Calculated properties

PtIrFeTa (space group Pmmm, orthorhombic) / r2SCAN meta-GGA / site moments (Ta): -0.41 μB / site moments (Fe): 2.61 μB / site moments (Ir): 0.08 μB / site moments (Pt): 0.03 μB
Mg$_{2}$VP$_{3}$O$_{11}$ (space group P2$_{1}$/c, monoclinic) / r²SCAN+U / site moments (V): 1.53 μB
NpIn$_{2}$TlBr$_{6}$ (space group R3, rhombohedral) / r²SCAN+rVV10 / site moments (Np): 3.75 μB
Fe$_{4}$CoZnO$_{8}$ (space group F$\bar{4}$3m, cubic) / r²SCAN+U / site moments (Zn): 0.03 μB / site moments (Co): -2.44 μB / site moments (Fe): 4.01 μB